Calculated properties

| compound | symmetry | system | theory | remark | result |
|---|---|---|---|---|---|
| hydroxylated monoclinic HfO2(001), with 7.6 bridging OH per nm², then modified (OH replaced by Br: 3.8 per nm²) | - | recoil ejection of HfBr from the surface, kick along the outward normal to the group HfBr as a whole with ligands that it shared with its neighbours, which has 5 Hf-O and 1 Br-Hf bonds to the surface and whose Hf lies 2.60 Å below the highest atom, 1.06 nm² cell at 0 K, one trajectory after a recoil of 11.91 eV | r2SCAN molecular dynamics | may be off, as the trajectory didn't conserve energy well | potential energy gain after 17.8 fs 1.61 eV; potential energy gain after 37.3 fs 3.90 eV; potential energy gain after 61.3 fs 5.89 eV; potential energy gain after 91.3 fs 7.62 eV; potential energy gain after 130.3 fs 8.58 eV; potential energy gain after 187.3 fs 8.31 eV |
| substitutional Be on the W site in amorphous Ni55W45 | - | mean over sites | DFT (r2SCAN) | a learned potential made the glass | magnetic moment on Be 0 Bohr magnetons; shortest Be–X distance (X = any atom) 2.27 Å |
| manganese at a Σ3 (110) twist grain boundary in body-centered cubic molybdenum | - | 1.19 solute atoms per nm² | RPBE | the same calculation in r2SCAN missed its lab check | E_seg at the most stable site (reference: most stable site in bulk Mo, negative = bound) -0.10 eV |
| α-cristobalite SiO2(101) with a single-silanol density of 4.9 nm⁻² | - | band of the O-H stretch of OH bonded to Si (one mode per cell) at the reacting site after the step O-HfCl3* + HCOOH → O-HfCl2(O2CH)* + HCl (earlier: HfCl4 binds at O-H and loses Cl as HCl), 1.6 nm² cell | DFT (PBEsol) | not checked against measurements; another conformer than in r2SCAN+rVV10; the product may have lower forms; rough, from few k-points | sum of the two in-plane components of the infrared intensity per cell 390 km/mol |
| 3C-silicon carbide | - | C–P complex (C_Si–P_Si), 3C polytype, charge +1, Cs symmetry | PBEsol at r2SCAN's lattice | - | ⟨d(C–C)⟩ over 4 C neighbors of the defect C 1.665 Å; interatomic distance d_P–C from the defect P, averaged over 4 adjacent C atoms 1.836 Å |
| gaseous Ga(OEt)3 | - | name: triethoxogallium | binary-encounter-Bethe (BEB) theory on Hartree-Fock orbitals with an ωB97M-V threshold | this method missed its lab check | maximum total electron ionization cross section σ_max 22.8 Å² |
| Be-doped layered hexagonal ZnO (25% of cation sites, layers held flat) | - | clamped to the wurtzite phase's (0001) plane at 0% biaxial strain, one quasi-random Zn36Be12O48 cell | DFT (LDA) | not checked against measurements | energy above the wurtzite film 257.2 meV per formula unit |
| hydroxylated β-Ga2O3(010) surface with 5.8 terminal and 5.8 bridging OH groups per nm² | - | surface Ga atom (bonded to 5 O, and to O of the adsorbate; 1.7 Å below the adsorbate-free surface's top heavy atom) beside the adsorbed product of the step O-H* + AlMe2(OiPr) → O-AlMe(OiPr)* + CH4, coverage 0.73 per nm² | r2SCAN on r2SCAN+rVV10 geometries | the product may have lower forms | Ga Bader charge (ground state) 2.00 e; Bader charge on Ga in the core-hole state, including the charge of the hole 2.40 e |
| Ru_Al at the Σ7 (321)[-111] STGB in CsCl-type NiAl | - | 3.26 solute atoms per nm² | r2SCAN + Landauer transport | this method missed its lab check on pure metals' clean boundaries; may not be converged | solute-induced increase in specific grain boundary resistance 0.333 fΩ m²; RA 1.07 fΩ m²; mean electron reflectivity 52.9 %; areal Landauer conductance 0.4932 ×10¹⁵ S/m² |
| gas-phase proton-transfer reaction WO2(CH3O)Cl + CH3OH → WO2(CH3O)2 + HCl | - | - | r2SCAN-D4//ωB97X-D3(BJ) | the same calculation in ωB97M-V missed its lab check on activation energies; the saddle lies below the separated products | ΔH‡ (298 K, singlet path, vs. separated reactants) 5.8 kJ mol⁻¹ |
| Al2O3 on InGa3Zn2O8 (both amorphous) | - | O atom (bonded to 1 Al at 1.81 Å, 1 Ga at 1.82 Å and 1 In at 2.24 Å; 1.9 Å from the defect's centre; 0.6 Å into the amorphous InGa3Zn2O8 from the interface) at an O vacancy (charge +2; 0.2 Å into the amorphous InGa3Zn2O8 from the interface) in a stack | r2SCAN ΔSCF on HSE06 geometries | atoms' shifts narrowly missed their lab check; one small model of the interface; includes a wider rearrangement of the stack | core-level shift (CLS) of O 1s from its mean binding energy inside the pristine (defect-free) amorphous InGa3Zn2O8 0.60 eV |
| In_P in free-standing monolayer phosphorene | - | - | rev-vdW-DF2 | not checked against measurements | formation energy when neutral (from solid In and black P) 0.84 eV; neutral formation energy with μ_P from the monolayer itself and the rest from the elements 0.94 eV |
| surface reaction PF3_ads → PF2_ads + F_ads on RuAl(110), Al/Ru termination | - | - | r2SCAN+rVV10//rev-vdW-DF2 | the same calculation in rev-vdW-DF2 missed its lab check; the slab's lower magnetic state isn't used | energy barrier for the surface reaction from the adsorbed initial state 0.70 eV; transition-state energy referenced to the vapour-phase reactant -1.72 eV |
| bixbyite yttrium oxide | - | Al–vacancy complex (Al_Y–V_O), charge 0, on the Y site with 6 O at 2.25 to 2.33 Å, atom: O with 1 Al at 1.84 Å and 3 Y at 2.31 to 2.42 Å, 1.8 Å from the defect | HSE06 ΔSCF on r2SCAN geometries | such values missed their lab check | ΔEB(O 1s) relative to the perfect crystal 0.16 eV |
| t-ZrO2 (110) slab in vacuum (P42/nmc, 2 cation layers) | - | indexed on a 3.6 × 3.6 × 5.2 Å cell, in-plane lattice relaxed, with areas as cut, bare | r2SCAN+rVV10 | not checked against measurements; the film left that phase as it relaxed, and what it became depends on the search | average bond distance in metal layer 1 counting inward from the surface (mean of top and bottom) 2.057 Å |
| Si–O bond cleavage in SiF3-OPO(OH)2 (a cluster model of phosphosilicate glass) by H3PO4 in aqueous solution | - | 3 further explicit waters, etchant at 1 mol/L, associative path | LC-ωPBE-D3(BJ)/SMD//B3LYP-D4 | this method missed its lab check; the change with temperature is unreliable | log10 k (Eyring, per bond, k in s⁻¹, 80 °C, 1 M etchant) 5.6; log10 k (Eyring, per bond, k in s⁻¹, 160 °C, 1 M etchant) 6.9 |
| amorphous 10:1:1 indium-gallium-zinc oxide | - | In atom (bonded to 6 O; 3.91 Å from the defect) at an O vacancy with one H 2.1 Å away (charge -1; as H on metal; the missing O was bonded to 3 In and 1 Zn; the metals nearest to the vacant site are In at 1.6 Å, In at 1.8 Å, Zn at 2.4 Å, In at 2.8 Å and In at 3.5 Å) | HSE06 on r2SCAN geometries | such values missed their lab check, which had only other elements; a learned potential made the glass; it may ionize in a larger cell; metals trap two of the electrons, and in HSE06 such forms are almost never as stable as charge +1 | ¹¹⁵In quadrupolar coupling constant C_Q -328 MHz |
| reaction HfCp(NH)Cl* → HfCpNCl* + H* on Hf/N-terminated HfN(100) | - | - | harmonic transition-state theory on optB88-vdW//rev-vdW-DF2 | the same calculation in rev-vdW-DF2 missed its lab check on barriers; the barrier may be too low, as DFT didn't follow the whole path | log10 of the forward rate constant in s⁻¹ at 200 °C -2.1; log10 of the forward rate constant in s⁻¹ at 300 °C 0.5; log10 of the forward rate constant in s⁻¹ at 400 °C 2.4; common logarithm of the rate constant of the back reaction in s⁻¹ per site, at 300 °C and unit coverages 2.3 |
| antipolar o-ZrO2 (Pbca) doped with 6.25 cat.% Sc and with H on 3.12% of the anion sites | - | stress-free, one quasi-random Zr30Sc2O62H2 cell | DFT (r2SCAN) | not checked against measurements | shortest axis of the pseudocubic unit cell 5.041 Å; bpc (apc ≤ bpc ≤ cpc) 5.100 Å; longest pseudocubic lattice parameter 5.259 Å |
| rhombohedral barium titanate | - | interstitial Ru (Ru_i) | DFT (r2SCAN) | the spin is unsure; a lower state may be missing | number of unpaired electrons (q = +6) 2; number of unpaired electrons (q = +5) 3; number of unpaired electrons (q = +4) 4; number of unpaired electrons (q = +3) 3; number of unpaired electrons (q = +2) 2; number of unpaired electrons (q = +1) 1 |
| titanium diboride (TiB2) | P6/mmm | V_B–N complex | DFT (r2SCAN) | not checked against measurements | log10 of the vacancy-to-host-atom ratio at which half of the nitrogen is trapped at 100 °C -66.5; log10 of the vacancy-to-host-atom ratio at which half of the nitrogen is trapped at 400 °C -36.8; log10 of the vacancy-to-host-atom ratio at which half of the nitrogen is trapped at 800 °C -23.0 |
| clean Ge(100)-p(2×2) with buckled dimers | - | Cl atom (in Cl3Ti; bonded to Ti, and to Ge of the surface) of the adsorbed product of the step TiCl4 → TiCl3* + Cl*, coverage 0.78 per nm² | HSE06 ΔSCF on r2SCAN+rVV10 geometries | its lab check passed, but had no case like this; the product may have lower forms | BE(Cl 2p3/2) relative to E_vac of the surface prior to adsorption (single-line experimental calibration) 203.99 eV |
| the reaction N2H4* → 2 NH2* on Rh(100) | - | - | rev-vdW-DF2 | - | breaking N–N bond length in the transition state 1.99 Å; magnitude of the imaginary frequency at the transition state in the rigid-slab approximation 265 cm⁻¹; net Bader charge of the adsorbate at the transition state -0.07 e; ZPVE correction to the forward barrier height -0.13 eV |
| N on Si's site near the interface of SiO2 on Si(001) (model 3) | - | 7.3 Å into the Si from interface 1 | DFT (r2SCAN) | one site in one model; shallow levels aren't counted | energetically favored charge state with EF at the VBM of silicon 1 e; stable charge state at the Si CBM -1 e |
| amorphous In-Ga-Zn oxide (In:Ga:Zn = 3:1:1) | - | O atom (bonded to 4 In; 3.49 Å from the defect) at an O vacancy (charge +2; the missing O was bonded to 2 In and 2 Zn; nearest metals Zn at 2.2 Å, In at 2.5 Å, Zn at 2.6 Å, In at 2.7 Å and Zn at 3.6 Å) | HSE06 on r2SCAN geometries | such values missed their lab check; a learned potential made the glass | ¹⁷O C_Q 3.68 MHz |
| bixbyite indium oxide | Ia-3 | Mn substituting for In (Mn_In), on the In site with 6 O neighbours at a mean 2.18 Å, net spin 3 μB at charge +1 and 4 μB at charge 0, in a metastable form at charge 0 | hybrid DFT (HSE06) | such barriers missed their lab check, and real ones can be far lower | electron capture barrier Eb (classical, CCD, initial charge state q = +1) 0.08 eV; Eb (Marcus), electron capture, q = +1 0.07 eV |
| amorphous In-Zn-O with In:Zn = 2:1 | - | O atom (bonded to 3 In and 1 Zn; 2.90 Å from the defect) at interstitial H (charge -1; as H on metal; nearest metals In at 1.9 Å, In at 2.0 Å, In at 2.2 Å, In at 3.0 Å and Zn at 3.3 Å) | DFT (r2SCAN) | such values missed their lab check; a learned potential made the glass; usually not the lowest form at this charge; includes a lasting rearrangement of the glass | ¹⁷O C_Q 0.84 MHz; asymmetry parameter of the nuclear quadrupole interaction 0.56 |
| amorphous In-Zn-O with In:Zn = 1:5 | - | In atom (with a share of the trapped electrons; neighbours O at 2.19, 2.22, 2.23 and 2.23 Å; nearest metal Zn at 3.05 Å; 2.12 Å from the defect) at an O vacancy (charge 0; the missing O was bonded to 1 In and 3 Zn; nearest metals In at 2.1 Å, Zn at 2.2 Å, Zn at 2.5 Å, Zn at 2.7 Å and Zn at 3.1 Å) | DFT (r2SCAN) | such values missed their lab check, which had only other elements; a learned potential made the glass; it may ionize in a larger cell | ¹¹⁵In quadrupolar coupling constant C_Q 92 MHz; asymmetry parameter of the nuclear quadrupole interaction 0.44 |
| SiH3-SiH3 as a silicon cluster model, Si-Si bond oxidized by HO2⁻(aq) | - | 1 further explicit water, etchant at 1 mol/L, multistep oxidation | r2SCAN-D4/SMD//B3LYP-D4 | this method missed its lab check; with so few waters the separated reactants lie too high, so the etchant seems too reactive | complexation free energy at 25 °C (reactant complex minus separated reactants) 24.8 kJ mol⁻¹; Gibbs free energy of the intermediate (bond intact) relative to the separated reactants at 25 °C 6.8 kJ mol⁻¹; ΔG(TS2) vs. separated reactants (Si–O forming, Si–Si and O–O breaking, 25 °C) 4.6 kJ mol⁻¹; G_rel of the product complex (25 °C, reference: infinitely separated reactants) -503.8 kJ mol⁻¹ |
| hydroxylated anatase TiO2(001), with 4.7 terminal OH per nm² | - | recoil ejection of H from the surface, kick along the outward normal to the H atom, which has 1 H-O bond to the surface and is outermost, 1.28 nm² cell at 0 K, one trajectory after a recoil of 5.955 eV | r2SCAN molecular dynamics | - | instantaneous Ek of H in the surface-normal direction at 1.71 fs 3.76 eV; instantaneous Ek of H in the surface-normal direction at 4.1 fs 1.38 eV; instantaneous Ek of H in the surface-normal direction at 8.46 fs 0.41 eV; instantaneous Ek of H in the surface-normal direction at 15.19 fs 0.21 eV |
| clean (111) surface of CuO | - | ligand transfer O* + Hacac → O-H* + acac*, which hands acac to a top Cu atom (originally bonded to 3 O), 1.39 nm² cell | r2SCAN+rVV10 | not checked against measurements; r2SCAN+rVV10 distorts this crystal's cell | E_ads of the reactant prior to reaction (more negative = stronger binding) -1.34 eV; E(product) − E(separated reactants) -1.82 eV; reaction energy from the separated reactants to the product, in the surface's lowest form found -2.32 eV |
| the reaction cyclo[C(CH3)(NCH3)N(CH3)Si]* → SiC(CH3)(NCH3)2* on Co(0001) | - | - | rev-vdW-DF2 | this method missed its lab check; an earlier saddle may be higher; only an estimate, as no saddle converged | energy barrier for the surface reaction from the adsorbed initial state 0.69 eV |